First-principles data

## LiGaSi [F-43m, #216]
DFT-r2SCAN results
largest thickness-shear coupling k²: 0.1 %
maximum effective transverse piezoelectric coefficient e<sub>31</sub>,f: 0.13 C/m2
maximum piezoelectric energy-harvesting figure of merit (FOM): 0.09 GPa

## NiTiTaO6 [P42nm]
r²SCAN+U and HSE06 results
largest thickness-shear coupling k²: 0.1 %
maximum effective transverse piezoelectric coefficient e<sub>31</sub>,f: 0.12 C/m2
maximum piezoelectric energy-harvesting figure of merit (FOM): 0.05 GPa

## RuSbAs [Pmn2<sub>1</sub>, #31]
DFT-r2SCAN results
largest thickness-shear coupling k²: 0.0 %
maximum effective transverse piezoelectric coefficient e<sub>31</sub>,f: 0.20 C/m2
maximum piezoelectric energy-harvesting figure of merit (FOM): 0.13 GPa

## BaSrMo<sub>2</sub>O<sub>8</sub> [I-4m2, #119]
DFT-r2SCAN results
largest thickness-shear coupling k²: 0.3 %
maximum effective transverse piezoelectric coefficient e<sub>31</sub>,f: 0.09 C/m2
maximum piezoelectric energy-harvesting figure of merit (FOM): 0.13 GPa

## MgZnO<sub>2</sub> [P3m1, #156]
DFT-r2SCAN results
largest thickness-shear coupling k²: 54.5 %
maximum effective transverse piezoelectric coefficient e<sub>31</sub>,f: 2.77 C/m2
maximum piezoelectric energy-harvesting figure of merit (FOM): 49.9 GPa

## HgCdS<sub>2</sub> [P-4m2, #115]
r²SCAN+rVV10 and r²SCAN results
largest thickness-shear coupling k²: 10.8 %
maximum effective transverse piezoelectric coefficient e<sub>31</sub>,f: 0.70 C/m2
maximum piezoelectric energy-harvesting figure of merit (FOM): 3.6 GPa

## Na<sub>2</sub>PdS<sub>2</sub> [Cmc2<sub>1</sub>, #36]
DFT-r2SCAN results
largest thickness-shear coupling k²: 1.1 %
maximum effective transverse piezoelectric coefficient e<sub>31</sub>,f: 0.14 C/m2
maximum piezoelectric energy-harvesting figure of merit (FOM): 0.16 GPa

## orthorhombic AIS
DFT-r2SCAN results
largest thickness-shear coupling k²: 5.2 %
maximum effective transverse piezoelectric coefficient e<sub>31</sub>,f: 0.45 C/m2
maximum piezoelectric energy-harvesting figure of merit (FOM): 2.4 GPa

## Se2O2F2 [C2]
r²SCAN+rVV10 and r²SCAN results
largest thickness-shear coupling k²: 36.2 %
maximum effective transverse piezoelectric coefficient e<sub>31</sub>,f: 1.24 C/m2
maximum piezoelectric energy-harvesting figure of merit (FOM): 10.8 GPa

## NiGeTaO<sub>6</sub> [P4<sub>2</sub>nm, #102]
r²SCAN+U and HSE06 results
largest thickness-shear coupling k²: 1.3 %
maximum effective transverse piezoelectric coefficient e<sub>31</sub>,f: 0.51 C/m2
maximum piezoelectric energy-harvesting figure of merit (FOM): 1.6 GPa

## Hf3GeO8 [I-42m]
DFT-r2SCAN results
largest thickness-shear coupling k²: 66.0 %
maximum effective transverse piezoelectric coefficient e<sub>31</sub>,f: 6.23 C/m2
maximum piezoelectric energy-harvesting figure of merit (FOM): 105 GPa

## In<sub>2</sub>V<sub>2</sub>O<sub>7</sub> [Cm, #8]
r²SCAN+U and HSE06 results
largest thickness-shear coupling k²: 2.1 %
maximum effective transverse piezoelectric coefficient e<sub>31</sub>,f: 0.69 C/m2
maximum piezoelectric energy-harvesting figure of merit (FOM): 1.8 GPa

## Sr<sub>2</sub>Cu<sub>2</sub>SeSF<sub>2</sub> [P4mm, #99]
DFT-r2SCAN results
largest thickness-shear coupling k²: 0.4 %
maximum effective transverse piezoelectric coefficient e<sub>31</sub>,f: 0.10 C/m2
maximum piezoelectric energy-harvesting figure of merit (FOM): 0.09 GPa

## SiPN<sub>3</sub> [P2<sub>1</sub>, #4]
DFT-r2SCAN results
largest thickness-shear coupling k²: 2.2 %
maximum effective transverse piezoelectric coefficient e<sub>31</sub>,f: 0.42 C/m2
maximum piezoelectric energy-harvesting figure of merit (FOM): 2.5 GPa

## BaAl2Te4 [I422]
r²SCAN+rVV10 and r²SCAN results
largest thickness-shear coupling k²: 0.1 %
maximum effective transverse piezoelectric coefficient e<sub>31</sub>,f: 0.09 C/m2
maximum piezoelectric energy-harvesting figure of merit (FOM): 0.1 GPa

## lithium gallium oxide [Pna2<sub>1</sub>, #33]
DFT-r2SCAN results
largest thickness-shear coupling k²: 11.4 %
maximum effective transverse piezoelectric coefficient e<sub>31</sub>,f: 0.82 C/m2
maximum piezoelectric energy-harvesting figure of merit (FOM): 9.6 GPa